Within r2SCAN, an O atom (bonded to 2 Ga and 1 Zn; 2.79 Å from the defect) at an O vacancy holding one H (charge +1; as H on metal; the missing O was bonded to 2 In and 1 Ga; nearest metals Ga at 1.7 Å, In at 2.0 Å, In at 2.4 Å, Ga at 3.3 Å and Zn at 3.8 Å) in underdense amorphous InGaZnO₄ of density 4.75 g/cm³ (remark: not checked against measurements; a learned potential made the glass; without the cell's charged background, about 0.2 eV higher per unit of positive charge; with the core hole its sign may differ) is found to have an initial-state O 1s binding-energy shift (relative to its element's mean in the defect-free film) of 0.37 eV and an initial-state O 1s binding-energy shift (relative to the same atom without the defect) of 0.15 eV.